Computed values

Crystal & Space group & System & Method & Remark & Result \\
\hline
interstitial Cl atom beneath the tetragonal WSi2(112) surface with Si termination & - & 1.2 Cl nm⁻², minimum-energy site for 2.15 Å ≤ depth ≤ 4.3 Å & r2SCAN+rVV10 on rescaled rev-vdW-DF2 geometries & the same calculation in rev-vdW-DF2 missed its lab check on pure metals; metastable, as a structure with a displaced host atom lies lower & ΔE_abs = E(host + Cl) + ½ E(H2, gas) − E(host) − E(HCl, gas) 8.74 eV; energy with respect to surface-adsorbed Cl 10.44 eV \\
low-density a-InGaZnO4 (ρ = 4.75 g/cm³) & - & In atom (neighbours O at 2.04, 2.06, 2.20 and 2.25 Å; nearest metal In at 3.26 Å; 2.31 Å from the defect) with the most spin in its sphere at an O vacancy (charge +1; the missing O was bonded to 3 In; nearest metals In at 2.1 Å, In at 2.3 Å, In at 2.5 Å, Ga at 3.2 Å and Zn at 3.6 Å) & DFT-r2SCAN & a learned potential made the glass; it may ionize in a larger cell; this form is never the stable one in HSE06 & s-like net spin within the atom's PAW radius 0.047 electrons; p-projected spin density integrated over the atomic PAW sphere 0.006 electrons; local d spin magnetization in the PAW sphere 0.006 electrons \\
wz-GaN with Si and compensating vacancies on 6.25% and 2.08% of the cation lattice sites, respectively & - & zero external stress, random alloy modelled by one Ga44Si3N48 SQS, no domain walls & DFT-r2SCAN & the same calculation in r2SCAN+rVV10 missed its lab check & piezoelectric tensor component d33 2.5 pm/V; piezoelectric tensor component d31 -1.3 pm/V; piezoelectric tensor component d15 -3.0 pm/V; thin-film piezoelectric coefficient d33,f along c, substrate-clamped 1.92 pm/V \\
CaAl2 & Fd-3m & Cl(Ca) defect & r2SCAN + defect scattering theory & not checked against measurements & specific residual resistivity (dilute limit) 16.9 μΩ cm per at.% \\
the reaction Mo(NH)(OH)Cl2* → Mo(NH)Cl2* + OH* on Mo/N-terminated β-Mo2N(001) & - & - & harmonic transition-state theory on r2SCAN+rVV10//rev-vdW-DF2 & the same calculation in rev-vdW-DF2 missed its lab check on barriers; the program warned about an electronic state & log10(k_1/s⁻¹), forward step, T = 200 °C 0.3; log10(k_1/s⁻¹), forward step, T = 300 °C 2.6; log10(k_1/s⁻¹), forward step, T = 400 °C 4.2; common logarithm of the rate constant of the back reaction in s⁻¹ per site, at 300 °C and unit coverages 8.7 \\
NH3* on Ru(10-11) & - & - & rev-vdW-DF2 & this method missed its lab check on binding energies & free energy of adsorption with harmonic vibrational contributions at 200 °C and 10 Pa -0.11 eV; free energy of adsorption with harmonic vibrational contributions at 300 °C and 10 Pa 0.10 eV; free energy of adsorption with harmonic vibrational contributions at 400 °C and 10 Pa 0.31 eV \\
PdNb2S6 & C2/m & relaxed using the r2SCAN functional, b the shortest axis and a the longest & LAK + Boltzmann transport with a constant mean free path & the same calculation in r2SCAN missed its lab check; without dispersion, so weakly bound layers or chains may lie too far apart; its Fermi surface is small, so slight doping could change this greatly; it has a gap, or nearly one, in some functional, so may be no metal; the mean Hall coefficient's sign depends on the scattering that is assumed; so anisotropic that a polycrystal's value can lie far from the mean; numerically unsure, as it hardly conducts in one direction & single-band carrier concentration at 295 K from the absolute value of the mean R_H 0.0430 ×10²² cm⁻³ \\
model SiOCH: methylated a-SiO2, 2.8 Si-CH3 nm⁻², 1.4 OH nm⁻² & - & reaction [CH3O3S]* + Ru(tmm)(CO)3 → [CH3O3S]Ru(tmm)(CO)2* + CO (Ru(tmm)(CO)3 = tricarbonyl(trimethylenemethane)ruthenium) at a full inhibitor layer of methanesulfonic acid (bound by MeSO3H + OH* → CH3SO3* + H2O; 0.7 per nm²), supercell area 1.45 nm², p_gas = 10 Pa & transition-state theory on ωB97M-V//r2SCAN+rVV10 & not checked against measurements; an unconfirmed saddle; one patch of a glass that a learned potential made; the slab may have a lower form; with estimated vibrations & log k (base 10, k in s⁻¹) for the surface reaction from the adsorbed state at 250 °C -4.1 \\
Ti6O & P-31m & r²SCAN geometry & LAK & - & a-axis ρ₀λ figure of merit in the constant-mean-free-path approximation 24.9 ×10⁻¹⁶ Ω m²; resistivity–mean free path product for transport along c, constant-λ approximation 12.4 ×10⁻¹⁶ Ω m²; ρλ product (constant mean free path, from the direction-averaged conductivity) 18.6 ×10⁻¹⁶ Ω m² \\
amorphous gallium zinc oxide with an atomic Ga:Zn ratio of 5:1 & - & O atom (bonded to 3 Ga; 3.46 Å from the defect) at an O vacancy holding one H (charge +1; as H on metal; the missing O was bonded to 3 Ga; nearest metals Ga at 1.8 Å, Ga at 2.2 Å, Ga at 2.4 Å, Ga at 3.3 Å and Ga at 3.5 Å) & DFT-r2SCAN & not checked against measurements; a learned potential made the glass; without the cell's charged background, about 0.2 eV higher per unit of positive charge; with the core hole its sign may differ & initial-state chemical shift of the O 1s binding energy from its mean in the defect-free film -0.08 eV; initial-state chemical shift of the O 1s XPS binding energy from the same atom's defect-free value 0.36 eV \\
Al(CH3)3 adsorbed on the mixed aluminum/nickel-terminated (110) face of NiAl already covered with 5.3 CH3 species per square nanometer & - & simulation cell of 0.94 nm² in the surface plane & RPBE//rev-vdW-DF2 & the same calculation in rev-vdW-DF2 missed its lab check on clean surfaces & adsorption energy ΔE_ads (exothermic negative) 0.46 eV; adsorption energy penalty vs. the clean surface (positive = weaker binding) 0.41 eV \\
SiCl2 adsorbed on the clean, buckled-dimer Si(100)-p(2×2) surface & - & molecular adsorption, coverage 0.85 nm⁻² & r2SCAN+rVV10 & at best metastable, as a reacted form is lower in r2SCAN+rVV10 & surface distortion energy 0.48 eV; adsorbate strain energy (distortion/interaction analysis) 0.08 eV; interaction energy of adsorbate and substrate frozen in their adsorbed geometries -3.24 eV; E_ads,nl (nonlocal dispersion part of the adsorption energy) -0.22 eV; adsorption-induced change in zero-point energy 0.05 eV; maximum harmonic frequency of the adsorbate 591 cm⁻¹ \\